DFT results

formula, space group, system, functional, remark, highest zone-center phonon frequency [cm-1]
Cs₂TeCl₄I₂, I4/mmm, external pressure of 4.5 GPa, r²SCAN, without LO-TO splitting, 288
Au4In7Sb, P-43m, -, HSE06, without LO-TO splitting, 144
Nb₅Ru, P4/mmm, -, r²SCAN, without LO-TO splitting, 249
Cr₂Ir, Cmcm, -, PBEsol, without LO-TO splitting, 273